DFT results

* Ir(111), with a quarter layer of O in fcc hollows (2×2), surface Ir atom (bonded to 9 Ir, and to Cl of the adsorbate; 1.2 Å below the adsorbate-free surface's top heavy atom; one of 2 alike) beside intact adsorbed WCl5, coverage 0.98 per nm²: r2SCAN+rVV10 (remark: a bond of the surface opens) shortest bond length Ir-Ir 2.68 Å, longest bond length Ir-Ir 2.75 Å, bond length Ir-Cl (to the adsorbate) 2.39 Å